DFT results

r2SCAN meta-GGA run on AgAlP2O7 [P21/c] finished: electron mass (at 8° from a) = 0.49 m_e, electron mass (along b) = 0.59 m_e, electron mass (at 8° from the normal to the ab plane) = 0.63 m_e